crystal  case  method  remark  reaction energy for uptake of the ligand [eV]
fluorine-terminated m-HfO₂(1̄11) with a F surface density of 18.3 nm⁻²  reaction Hf(SCH3)* + F* + CH3SH(g) → Hf(SCH3)2* + HF(g) at a top Hf atom (originally bonded to 6 F; already out on the surface, 6.3 Å from its lattice site), in a rebuilt form of the surface, 1.31 nm² cell  ωB97M-V//r2SCAN+rVV10  not checked against measurements; includes a rearrangement of the surface; the surface has many rebuilt forms, and lower ones may exist; the surface is metastable, as it has a lower form  -0.11
SnF₄(001)  reaction Sn(CH3COO)2* + F* + CH3COOH(g) → Sn(CH3COO)3* + HF(g) at a top Sn atom (originally bonded to 6 F), 1.65 nm² cell  r2SCAN+rVV10  not checked against measurements  -0.01
HfF₄(1̄11)  reaction Hf(CH3)2* + F* + CH4(g) → Hf(CH3)3* + HF(g) at a top Hf atom (originally bonded to 6 F), 1.78 nm² cell  r2SCAN+rVV10  not checked against measurements  3.08
fluorinated anatase TiO₂(101) carrying 10.3 F/nm²  reaction Ti(NH3)* + NH3(g) → Ti(NH3)2* at a top Ti atom (originally bonded to 4 O and 2 F), 1.16 nm² cell  ωB97M-V//r2SCAN+rVV10  not checked against measurements; a state may be metastable  -0.71